Calculated properties

Compound	Case	Functional	Result
gaseous B(SiH3)2⁻	triplet, anion of: bis(silyl)boron	ωB97X-D3(BJ)	B–Si distance (center to ligand) 1.915 angstrom; Si–B–Si angle 179 degrees
gas-phase silyl group transfer between BCl3 and Si2Cl6 producing BCl2SiCl3 and SiCl4	-	ωB97X-D3(BJ)	length of the new boron–silicon bond in the first reaction product 2.01 angstrom; MBO(B–Si) for the new bond in the first product 0.90; Hirshfeld stockholder charge on the first product's boron atom 0.06 e; Si-Cl bond length in the second product (bond formed by the reaction) 2.02 angstrom; Mayer bond order of the second product's new silicon–chlorine bond 1.25; net charge on Si in the second product from Hirshfeld population analysis 0.34 e
gaseous B(SiH3)Cl2	-	PBE0-D3(BJ)	interatomic distance between the central boron atom and the silicon atom of the ligand 2.019 angstrom; interatomic distance between the central boron atom and the chlorine atom of the ligand 1.744 angstrom; IAO atomic charge at the B center -0.05 e; q_Bader(B), central atom 0.80 e
gaseous B(SiMe3)Cl2⁻	doublet, anion of: dichloro(trimethylsilyl)borane	ωB97X-D3(BJ)	B-Si internuclear distance 1.960 angstrom; B–Cl distance (center to ligand) 1.848 angstrom; Cl–B–Cl angle 113 degrees; smallest ∠(Cl–B–Si) 118 degrees; largest Cl–B–Si bond angle 119 degrees